According to r²SCAN, Li3PTl (space group P-3m1) has an average volume per atom of 19 Å³/atom. According to r²SCAN, Sb2Tc (space group Pnnm) has an average volume per atom of 22 Å³/atom. At the r²SCAN+rVV10 level, lithium orthomolybdate (Li2MoO4) (space group C2/c) shows a frequency of the lowest Γ-point optical mode of 100 cm⁻¹ and an ω_max(Γ) with LO–TO splitting of 966 cm⁻¹. According to r²SCAN, for one domain at 0 K, FH4Li5 (space group R3m) has a magnitude of the longitudinal piezoelectric coefficient d33 along c of 25.5 pC/N.